[transition-state theory on rev-vdW-DF2//r2SCAN+rVV10] bare Mo(110), WCl5 adsorbed, 1.12 nm² cell (remark: this method missed its lab check on desorption): Arrhenius activation energy of molecular desorption (250 °C) = 5.55 eV, log10 of the rate constant of molecular desorption in s⁻¹ (150 °C) = -48.1, log10 of the rate constant of molecular desorption in s⁻¹ (250 °C) = -35.4, log10 of the rate constant of molecular desorption in s⁻¹ (350 °C) = -26.9, log10 of the rate constant of molecular desorption in s⁻¹ (450 °C) = -20.7
[transition-state theory on r2SCAN+rVV10] La2O3(0001) (hexagonal, hydroxylated, 10.0 OH/nm²), MoCl5 adsorbed on a full inhibitor layer of aniline (bound by aniline + OH* → C6H6N* + H2O; 3.3 per nm²), less one molecule per cell,, in-plane cell area 1.20 nm² (remark: not checked against measurements; the adsorbed precursor is ionized, so this holds only at about one per cell; the slab has a lower form; the surface has many forms, and lower ones may exist; with estimated vibrations): Arrhenius activation energy of molecular desorption (400 °C) = 1.39 eV, log10 of the prefactor of molecular desorption in s⁻¹ (400 °C) = 16.5, log10 of the rate constant of molecular desorption in s⁻¹ (250 °C) = 3.2, log10 of the rate constant of molecular desorption in s⁻¹ (400 °C) = 6.2, log10 of the rate constant of molecular desorption in s⁻¹ (550 °C) = 8.0
[transition-state theory on rev-vdW-DF2//r2SCAN+rVV10] amorphous HfO2 with 6.7 F per nm², MoO2Cl2 adsorbed on a full inhibitor layer of (dimethylamino)trimethylsilane (bound by SiMe3(NMe2) + F* → C2H6N* + SiC3H9F; 2.5 per nm²), less one molecule per cell,, 1.19 nm² cell (remark: not checked against measurements; one patch of a glass that a learned potential made; the slab has a lower form; with estimated vibrations): Arrhenius activation energy of molecular desorption (400 °C) = 0.99 eV, log10 of the rate constant of molecular desorption in s⁻¹ (250 °C) = 8.5, log10 of the rate constant of molecular desorption in s⁻¹ (400 °C) = 10.7, log10 of the rate constant of molecular desorption in s⁻¹ (550 °C) = 12.0
[transition-state theory on optB88-vdW//r2SCAN+rVV10] bare copper(111), bis(cyclopentadienyl)nickel adsorbed on a full inhibitor layer of aniline (bound by aniline → C6H6N* + ½ H2; 5.4 per nm²), less one molecule per cell,, in-plane cell area 1.48 nm² (remark: not checked against measurements; with estimated vibrations): Arrhenius activation energy of molecular desorption (250 °C) = 0.61 eV, log10 of the rate constant of molecular desorption in s⁻¹ (150 °C) = 9.3, log10 of the rate constant of molecular desorption in s⁻¹ (250 °C) = 10.8, log10 of the rate constant of molecular desorption in s⁻¹ (350 °C) = 11.7
[transition-state theory on r2SCAN+rVV10] amorphous Al2O3 with 7.2 OH per nm², MoCl5 adsorbed on a full inhibitor layer of trimethoxy(phenyl)silane (bound by SiPh(OMe)3 + H* → SiC8H11O2* + CH4O; 1.8 per nm²), less one molecule per cell,, 1.11 nm² cell (remark: not checked against measurements; one patch of a glass that a learned potential made; the slab has a lower form; with estimated vibrations): Arrhenius activation energy of molecular desorption (400 °C) = 1.66 eV, log10 of the prefactor of molecular desorption in s⁻¹ (400 °C) = 18.2, log10 of the rate constant of molecular desorption in s⁻¹ (250 °C) = 2.2, log10 of the rate constant of molecular desorption in s⁻¹ (400 °C) = 5.8, log10 of the rate constant of molecular desorption in s⁻¹ (550 °C) = 8.0
[transition-state theory on rev-vdW-DF2//r2SCAN+rVV10] Ru(0001), with a quarter layer of O in hcp hollows (2×2), HfCl4 adsorbed on a full inhibitor layer of (dimethylamino)trimethylsilane (bound by SiMe3(NMe2) → SiC3H9* + C2H6N*; 1.1 per nm²), 1.76 nm² cell (remark: not checked against measurements; the inhibitors move aside, over an unknown barrier; with estimated vibrations): Arrhenius activation energy of molecular desorption (250 °C) = 1.74 eV, log10 of the rate constant of molecular desorption in s⁻¹ (150 °C) = -3.4, log10 of the rate constant of molecular desorption in s⁻¹ (250 °C) = 0.5, log10 of the rate constant of molecular desorption in s⁻¹ (350 °C) = 3.2
[transition-state theory on r2SCAN+rVV10] amorphous SiO2 with 4.1×10¹⁴ OH/cm², MoCl5 adsorbed on a full inhibitor layer of phenol (bound by phenol + OH* → C6H5O* + H2O; 4.1 per nm²), less one molecule per cell,, in-plane cell area 1.45 nm² (remark: not checked against measurements; one patch of a glass that a learned potential made; the slab has a lower form; with estimated vibrations): Arrhenius activation energy of molecular desorption (400 °C) = 0.59 eV, log10 of the prefactor of molecular desorption in s⁻¹ (400 °C) = 16.5, log10 of the rate constant of molecular desorption in s⁻¹ (250 °C) = 10.9, log10 of the rate constant of molecular desorption in s⁻¹ (400 °C) = 12.2, log10 of the rate constant of molecular desorption in s⁻¹ (550 °C) = 12.9
[transition-state theory on r2SCAN+rVV10] amorphous Si3N4 with 4.3 F and 4.3 NH per nm², tetrakis(ethylmethylamido)hafnium adsorbed, 1.16 nm² cell (remark: not checked against measurements; crowded by its periodic images; one patch of a glass that a learned potential made; the slab has a lower form): Arrhenius activation energy of molecular desorption (250 °C) = 1.14 eV, log10 of the prefactor of molecular desorption in s⁻¹ (250 °C) = 21.5, log10 of the rate constant of molecular desorption in s⁻¹ (150 °C) = 8.0, log10 of the rate constant of molecular desorption in s⁻¹ (250 °C) = 10.6, log10 of the rate constant of molecular desorption in s⁻¹ (350 °C) = 12.3
[transition-state theory on rev-vdW-DF2//r2SCAN+rVV10] bare tungsten(110), MoF6 adsorbed on a full inhibitor layer of ethanol (bound by EtOH → C2H5O* + ½ H2; 6.7 per nm²), less one molecule per cell,, in-plane cell area 1.48 nm² (remark: not checked against measurements; each molecule is taken to wait as the bound ion; the adsorbed precursor is ionized, so this holds only at about one per cell; the reference layer relaxed to a lower form; with estimated vibrations): Arrhenius activation energy of molecular desorption (400 °C) = 1.44 eV, log10 of the rate constant of molecular desorption in s⁻¹ (250 °C) = 1.4, log10 of the rate constant of molecular desorption in s⁻¹ (400 °C) = 4.5, log10 of the rate constant of molecular desorption in s⁻¹ (550 °C) = 6.5
[transition-state theory on r2SCAN+rVV10] bare TiN(100), Mo(CO)6 adsorbed on a full inhibitor layer of 3-hexyne (bound by hexyne → C6H9* + ½ H2; 2.8 per nm²), less one molecule per cell,, 1.78 nm² cell (remark: not checked against measurements; with estimated vibrations): Arrhenius activation energy of molecular desorption (250 °C) = 0.98 eV, log10 of the prefactor of molecular desorption in s⁻¹ (250 °C) = 18.9, log10 of the rate constant of molecular desorption in s⁻¹ (150 °C) = 7.2, log10 of the rate constant of molecular desorption in s⁻¹ (250 °C) = 9.4, log10 of the rate constant of molecular desorption in s⁻¹ (350 °C) = 10.9
[transition-state theory on optB88-vdW//r2SCAN+rVV10] θ-TaN(0001), with a full layer of NH in the places of the next N, bis(ethylcyclopentadienyl)ruthenium adsorbed, 0.89 nm² cell (remark: not checked against measurements; a structure isn't fully relaxed; crowded by its periodic images; its electronic state is in doubt): Arrhenius activation energy of molecular desorption (250 °C) = 1.09 eV, log10 of the rate constant of molecular desorption in s⁻¹ (150 °C) = 4.5, log10 of the rate constant of molecular desorption in s⁻¹ (250 °C) = 7.0, log10 of the rate constant of molecular desorption in s⁻¹ (350 °C) = 8.7, log10 of the rate constant of molecular desorption in s⁻¹ (450 °C) = 9.9
[transition-state theory on r2SCAN+rVV10] amorphous WO3, OH coverage 4.1 nm⁻² (native WOx model), H2 adsorbed on a full inhibitor layer of ethanol (bound by EtOH + OH* → C2H5O* + H2O; 3.4 per nm²), in-plane cell area 1.46 nm² (remark: this method missed its lab check on layers' densities and losses; one patch of a glass that a learned potential made): Arrhenius activation energy of molecular desorption (250 °C) = 0.01 eV, log10 of the prefactor of molecular desorption in s⁻¹ (250 °C) = 12.7, log10 of the rate constant of molecular desorption in s⁻¹ (150 °C) = 12.6, log10 of the rate constant of molecular desorption in s⁻¹ (250 °C) = 12.6, log10 of the rate constant of molecular desorption in s⁻¹ (350 °C) = 12.6, log10 of the rate constant of molecular desorption in s⁻¹ (450 °C) = 12.6